crystal & case & theory & harmonic wavenumber (intensity-weighted mean) [cm-1] & harmonic wavenumber with D in place of H [cm-1] \\
\hline
otherwise H-passivated (110) surface of Si & band of the bend of SiH bonded to three Si (4 modes per cell) at the reacting site before the step SiH2Cl2(g) → SiHCl2* + H* (at two bonded surface atoms (bare Si and bare Si)), cell covering 1.3 square nanometres & r2SCAN+rVV10 & 634 & 471 \\